DFT results

the Cl_O defect in amorphous InGaZnO<sub>4</sub> with a low mass density of 5.24 g cm⁻³ (charge +1, as a chloride ion, with Cl bonded to Ga at 2.35 Å, Zn at 2.38 Å, In at 2.88 Å) was studied in r2SCAN meta-GGA (remark: a learned potential made the glass), where its highest harmonic wavenumber of the defect's atoms, with the host held equals 251 cm-1 and its Bader charge of that Cl equals -0.66 e.

Within r2SCAN meta-GGA, interstitial F in amorphous In-Ga-Zn oxide (In:Ga:Zn = 1:2:1) (charge -1, as a fluoride ion, with F bonded to Ga at 1.89 Å, Ga at 2.21 Å) (remark: a learned potential made the glass) is found to have a highest harmonic wavenumber of the defect's atoms, with the host held of 404 cm-1 and a Bader charge of that F of -0.79 e.